Calculations on a surface Hf atom (bonded to 5 O and F, and to O of the adsorbate; 3.4 Å below the adsorbate-free surface's top heavy atom) beside intact adsorbed MoO2Cl2 on amorphous HfO2 with 6.7 F per nm² (coverage 0.84 per nm²) with HSE06 ΔSCF on r2SCAN+rVV10 geometries (remark: its lab check passed, but had no case like this; one small patch, and a learned potential made the glass; the surface is metastable, as it has a lower form; at best metastable, as a reacted form is lower; less sure for a transition metal in a compound) yield a core-level Hf 4f7/2 binding-energy shift (relative to the substrate's own line) of 0.52 eV.